Computed values

crystal & symmetry & theory & mixing energy relative to In$_{2}$Ga$_{2}$As$_{3}$Sb and In$_{2}$Al$_{2}$As$_{3}$Sb in the Pm structure [meV per atom] \\
\hline
In2AlGaAs3Sb & Pm & DFT-LDA & -3.238 \\